With DFT-HSE06, we obtain for strontium magnesium carbide (Sr₃MgC₈) (Cm) an enthalpy of formation of 0.11 eV per atom.
Calculations on a neutral native Te interstitial in Pt₂Ti₂Se₅Te₃ (P3m1) (36-atom host supercell) with DFT (LDA) yield an electronic DOS in a window of about ±0.4 eV centered on the Fermi energy of 0.528 states/eV per atom, a cell spin magnetic moment of 0.001 μB and a maximum site-projected spin moment of 0.001 μB.
Calculations on the (100) surface of Mg5La2Sc (I4/mmm) (5.0 Å film) with DFT-PBEsol (remark: doubtful: the cells may differ in a second way, such as a distortion that only some of them made, so their differences needn't come from the stated change) yield an electronic DOS in a window of about ±0.2 eV centered on the Fermi energy of 0.807 states/eV per atom.
With mBEEF, we obtain for Y₂Be₂SiO₇ (P4̄2₁m) a calculated widest band gap in the vicinity of the Fermi level of 6.222 eV and a calculated E_gap (HOMO-LUMO) of 6.222 eV.
Calculations on an In dopant on a Sb site in zirconium copper antimonide (Zr₆CuSb₂) (P6̄2m) (16.7% In substitution) with DFT-HSE06 yield an electronic DOS in a window of about ±0.4 eV centered on the Fermi energy of 0.634 states/eV per atom.
Calculations on a Zn dopant on a Ga site (site 1 of 3) in intermetallic Ca₃Ga₅ (P2₁/m) (site fraction 1/20) with DFT-r2SCAN yield a lattice parameter a of 4.406 Å, a lattice constant b of 14.99 Å, a lattice constant c of 5.799 Å, an average distance from the impurity site to the 2 nearest atoms of 2.630 Å and a volumetric strain based on volume per atom of 0.020 %.
With DFT-HSE06, we obtain for the (112̄0) facet of vanadium monoxide (VO) (R3̄m) (6.6 Å thick film) an electronic DOS in a window of about ±0.2 eV centered on the Fermi energy of 0.223 states/eV per atom, a spin polarisation near the Fermi level of 100 % and a maximum site-projected spin moment of 2.506 μB.
Calculations on NaCl-type neptunium nitride(001) (14.4 Å thick film) with DFT-PBEsol yield a mean nearest-neighbour (NN) spacing of 2.354 Å, a film thickness measured between the outermost atomic centers of 11.89 Å and a shortest interatomic distance d_min of 2.297 Å.
With SG4, we obtain for Pd substituting for Ni in SrNiCu2Ga4 (R-3m) (1 in 4) an electronic DOS in a window of about ±0.4 eV centered on the Fermi energy of 0.361 states/eV per atom.
Calculations on a neutral N monovacancy in vanadium nitride (V₃N₂) (R3̄c) (40-atom host supercell) with HISS yield an electronic DOS in a window of about ±0.4 eV centered on the Fermi energy of 0.399 states/eV per atom.
Calculations on LiNbO3-type zinc metastannate with DFT-r2SCAN yield a compression modulus of 195 GPa.
With HISS, we obtain for the (001) facet of cobalt tellurite (CoTeO₃) (Pnma) (10.5 Å thick film) (remark: not the ground state; doubtful: it includes the strain energy of another functional's geometry) a surface energy σ of 0.48 J/m2.
With r2SCAN+D3(BJ), we obtain for Mo2SnS6 (P3m1) a lattice parameter a of 3.309 Å and a lattice constant c of 18.37 Å.
With HISS, we obtain for a nanosheet of ScTeI a calculated widest band gap in the vicinity of the Fermi level of 2.004 eV and a calculated E_gap (HOMO-LUMO) of 2.004 eV.
Calculations on intermetallic Ca₃PdZn₈(100) (C2/m) (8.7 Å thick film) with DFT-HSE06 yield an E_vac − E_F of 3.47 eV.
Calculations on Ti₆NO(101̄1) (P3̄1c) (8.0 Å thick film) with r2SCAN+D3(BJ) yield an E_vac − E_F of 3.22 eV.
With HISS, we obtain for intermetallic Zr₆Mn₇(101̄1) (R3̄m) (8.4 Å thick film) (remark: doubtful: the cells may be in different spin or electronic states, so their differences needn't come from the stated change) an electronic DOS in a window of about ±0.2 eV centered on the Fermi energy of 0.629 states/eV per atom.
Calculations on the (100) facet of lithium thallium manganese bromide (Li₂TlMnBr₆) (P1̄) (5.2 Å thick film) with DFT-HSE06 (remark: doubtful: the cells may differ in a second way, such as a distortion that only some of them made, so their differences needn't come from the stated change) yield an EA of 5.82 eV.
Calculations on a neutral Zn monovacancy (next to 4 S) in Zn₃Mg₂S₄Se (Cm) (30-atom supercell, referenced to the pure elements) with DFT-r2SCAN yield an energy of formation of 4.83 eV.
Calculations on intermetallic LaCu₄In (F4̄3m) with DFT-PBEsol yield a Voigt–Reuss–Hill shear modulus of 42.38 GPa, a Hill-averaged Young's modulus of 112.2 GPa, a C11 of 149.7 GPa, a C12 of 84.75 GPa and a C44 of 50.63 GPa.
Calculations on a (101̄1)-oriented slab of aluminum diboride (AlB₂) (ca. 10 Å thick, outermost aluminum exchanged for manganese) with DFT-PBEsol yield an E_vac − E_F of 4.71 eV.
Calculations on a neutral O monovacancy (site 4 of 4) in magnesium zirconium tantalum oxide (MgZrTa₂O₈) (P2) (24-atom supercell, referenced to the pure elements) with r2SCAN+D3(BJ) yield an energy of formation of 6.49 eV.
Calculations on scandium uranium copper silicide (ScU₃Cu₈Si₈) (I4mm) with DFT-PBEsol yield a V/N of 15.0 Å3/atom.
With AM05, we obtain for intermetallic TiNb₂V(110) (F4̄3m) (9.0 Å thick film) (remark: doubtful) an E_vac − E_F of 3.89 eV.
With DFT-HSE06, we obtain for MgAg2TiSe4 (I-4) a calculated energy gap of 2.01 eV.
With DFT-r2SCAN, we obtain for a neutral Pt monovacancy (next to 4 Ni, 7 Pt and 1 Si) in platinum nickel silicide (Pt₅Ni₂Si) (Pbam) (32-atom host supercell) an electronic DOS in a window of about ±0.4 eV centered on the Fermi energy of 0.680 states/eV per atom, a spin polarisation near the Fermi level of -42.90 %, a cell spin magnetic moment of 10.95 μB and a maximum site-projected spin moment of 1.120 μB.
Calculations on intermetallic Sc₂RuZn₄(100) (P4/nmm) (13.4 Å thick film) with DFT-PBEsol yield an E_vac − E_F of 4.11 eV.
Calculations on a neutral B vacancy (next to 2 B) in W3RhB3 (Cmcm) (42-atom cell, from the pure elements) with DFT-r2SCAN yield an energy of formation of 1.51 eV.
With DFT-PBEsol, we obtain for the (001) facet of barium platinum silicide (BaPt₄Si₄) (I4/m) (6.9 Å thick film) an electronic DOS in a window of about ±0.2 eV centered on the Fermi energy of 0.427 states/eV per atom.
Calculations on a nanosheet of vanadium telluride (VTe₅) (Cmcm) (2 monolayers) with rVV10 (remark: doubtful: the k-mesh, or the interpolation on it, may be too coarse) yield an E_vac − E_F of 4.64 eV.
With HSEsol, we obtain for intermetallic TaCo₃(101̄0) (P6₃/mmc) (8.8 Å thick film) (remark: doubtful: it includes the strain energy of another functional's geometry) a surface energy σ of 1.23 J/m2.
With r2SCAN+rVV10, we obtain for intermetallic TiAu₂ (I4/mmm) an electronic DOS in a window of about ±0.4 eV centered on the Fermi energy of 0.507 states/eV per atom, a spin polarisation near the Fermi level of 42.55 % and a maximum site-projected spin moment of 0.481 μB.